Simulation summary

Within r2SCAN meta-GGA, a C dangling bond (backed by three Si, a C adatom over a second-layer C) near the interface of nitrided SiO2 on the polar faces of 4H-SiC (0.5 Å into the amorphous SiO2 from interface 1, the Si face, (0001), of 4H-SiC against nitrided SiO2, total charge +1, reaction: C-H → bare C + H in a nearby bond) (remark: one path at one site in one model; a route with other bond changes is lower; the bonds that change differ from those named; an end point may not be fully relaxed; more than one step, with one saddle converged; the same calculation in HSE06 missed its lab check) is found to have an energy of the transition state relative to the neutral passivated site alone and a hole at the valence edge of 4H-SiC of 2.99 eV.